First-principles data

monoclinic InAu6Mn (C2/m)
functional: r2SCAN
second-order elastic constant C46: -0.7 GPa